Calculated properties

Q: What does r2SCAN+rVV10 give for orthorhombic Ce$_2$KSe$_4$ (Imma)?
A: The band centre from the Fermi level (filled shells, Se 4p) is -2.05 eV.